Compound; Space group; Method; Remark; DOS near EF (about ±0.4 eV) [states/eV per atom]
HfZrN2; P2/m; PBE; -; 0.301
Sc6MgCdC2; Fm-3m; PBE; doubtful; 0.962